{"compound": "surface step CH3NC* + O* → CH2NC* + OH* on the (0001) face of ruthenium", "method": "rev-vdW-DF2", "remark": "this method missed its lab check", "barrier height from the separately adsorbed reactants [eV]": 1.31}
{"compound": "surface step MoBr4* + B* → MoBr3* + BBr* on the (110) face of molybdenum", "method": "rev-vdW-DF2", "remark": "this method missed its lab check; only an estimate, as no saddle converged; a reactant or product has no intact minimum; further bonds break past the saddle", "barrier height from the separately adsorbed reactants [eV]": 0.84}
{"compound": "the reaction CCH2CHC* + O* → CCHCHC* + OH* on Ir(111)", "method": "r²SCAN+rVV10//rev-vdW-DF2", "remark": "the same calculation in rev-vdW-DF2 missed its lab check", "barrier height from the separately adsorbed reactants [eV]": 1.64}
{"compound": "surface step CH3C(O)O* + O* → CH2C(O)O* + OH* on the (111) face of rhodium", "method": "RPBE//rev-vdW-DF2", "barrier height from the separately adsorbed reactants [eV]": 2.05}
{"compound": "reaction RhCl(PF3)2* + AlCl3* → Rh(PF3)2* + AlCl4* on the Al/Rh-terminated RhAl(110) surface", "method": "rev-vdW-DF2", "remark": "this method missed its lab check; only an estimate, as no saddle converged; further bonds break past the saddle", "barrier height from the separately adsorbed reactants [eV]": 0.79}
{"compound": "surface step CH3NCHO* + O* → CH3NCO* + OH* on the (111) face of copper", "method": "optB88-vdW//rev-vdW-DF2", "remark": "the same calculation in rev-vdW-DF2 missed its lab check", "barrier height from the separately adsorbed reactants [eV]": 1.63}
{"compound": "surface step CH3CH* + O* → CH2CH* + OH* on the (111) face of nickel", "method": "r²SCAN+rVV10//rev-vdW-DF2", "remark": "the same calculation in rev-vdW-DF2 missed its lab check", "barrier height from the separately adsorbed reactants [eV]": 1.16}
{"compound": "*Al(CH3)2Cl2 + *TaCl4 → *Ta(CH3)Cl4 + *Al(CH3)Cl2 on Al-terminated Al3Ta(110)", "method": "RPBE//rev-vdW-DF2", "remark": "the program warned about an electronic state; the saddle is only one stage's, and another may be higher; DFT didn't follow the whole path; further bonds break past the saddle", "barrier height from the separately adsorbed reactants [eV]": 2.53}
{"compound": "surface step CHCHCHCHCH* + O* → CHCHCHCHC* + OH* on the (110) face of tungsten", "method": "rev-vdW-DF2", "remark": "this method missed its lab check", "barrier height from the separately adsorbed reactants [eV]": 1.20}